Simulation summary

We ran hybrid DFT (HSE06) on N_{i} in 4H-silicon carbide (4H polytype, neutral, 1 unpaired electron) (remark: from a small supercell, whose images affect the defect strongly) and found that its distance from N to C (the nearest C) is 1.37 Å, its stretching force constant between N and C (the nearest C) is 37.6 eV/Å², its distance from N to Si (the nearest Si) is 1.67 Å, its stretching force constant between N and Si (the nearest Si) is 25.3 eV/Å², its distance from N to Si (the 2nd nearest Si) is 1.71 Å and its stretching force constant between N and Si (the 2nd nearest Si) is 20.3 eV/Å².